When wurtzite MgS (space group P63mc) is calculated with PBEsol, the shear modulus (Hill average) is 17.67 GPa, the Young's modulus (Hill average) is 48.14 GPa, the elastic constant C11 is 84.77 GPa, the elastic constant C12 is 50.35 GPa and the elastic constant C13 is 44.20 GPa.
When AgCuAl2 (space group Fm-3m, No. 225) is calculated with PBE (remark: without LO-TO splitting), the highest zone-center phonon is 213 cm⁻¹.